Computed values

the H2O2/NH3(aq) oxidation of the Si-H bond of SiH-H at the edge of an H-passivated 10-Si-atom cage cut from bulk silicon, mimicking (100) silicon (3 further explicit waters, etchant at 1 mol/L, its parts already together, multistep oxidation) was studied in PBE0-D3(BJ)/SMD//B3LYP-D4 (remark: this method missed its lab check), where its Gibbs energy barrier at 25 °C (largest rise from the reactants or any minimum reached first) equals 91.9 kJ/mol and its log10 of the Eyring rate per bond in s⁻¹ (25 °C, 1 mol/L of preassociated etchant) equals -3.3.

Within r²SCAN-D4/SMD//B3LYP-D4, Si(GeH3)(OH)2–GeH3 + H2O (aqueous Si–Ge cleavage, SiGe cluster model) (no further explicit waters, etchant at 1 mol/L, an alternative to the lowest path found, direct path with no adduct) (remark: this method missed its lab check; ωB97M-V's barriers for Ge and SiGe are far above those from measured etch rates) is found to have a Gibbs energy barrier at 25 °C (largest rise from the reactants or any minimum reached first) of 124.1 kJ/mol.

Within r²SCAN-D4/SMD//B3LYP-D4, the splitting of the silicon–chlorine bond of Si(SiH3)3–Cl (a cluster mimicking silicon etched with a halogen) by OH⁻ in water (6 further explicit waters, etchant at 1 mol/L, an alternative to the lowest path found, associative path) (remark: this method missed its lab check; rough, as a constrained structure stands in for a saddle) is found to have a Gibbs energy barrier at 25 °C (largest rise from the reactants or any minimum reached first) of 31.9 kJ/mol.

Within ωB97M-V/SMD//B3LYP-D4, the aqueous cleavage of the Ge-Si bond of Ge(OH)-Si at a corner of a ten-atom cage cut from silicon and capped with H, as on a (111) face, with Si elsewhere (a cluster model of SiGe) by F⁻ (3 further explicit waters, etchant at 1 mol/L, an alternative to the lowest path found, associative path) (remark: this method missed its lab check; ωB97M-V's barriers for Ge and SiGe are far above those from measured etch rates) is found to have a Gibbs energy barrier at 25 °C (largest rise from the reactants or any minimum reached first) of 152.5 kJ/mol.